Crystal, Symmetry, Case, Theory, Remark, Result
monoclinic HfO2, P21/c, "Si on Hf's site next to Ta on Hf's site, charge 0, C1 symmetry, local vibrational mode: the 2nd highest of 2, mainly a stretch of O-Si", HSE06 at r2SCAN's lattice, "its lab check passed, but had no case like this; may lie within the host's longitudinal optical band", harmonic frequency 853 cm⁻¹
hydroxylated (101) face of α-cristobalite SiO2 with 4.9 OH nm⁻² present as single silanols, -, "band of the bend of OH bonded to Si (mixed with the Si-O stretch of OH bonded to Si; motion of the slab's own bonds; 3 modes per cell) at the reacting site after the step O-H* + HfI4 → O-HfI3* + HI, 1.6 nm² supercell", rev-vdW-DF2, "such values missed their lab check in r2SCAN+rVV10; the product may have lower forms; less sure, as it couples to atoms that were held", ω_harm (intensity-weighted mean) 856 cm⁻¹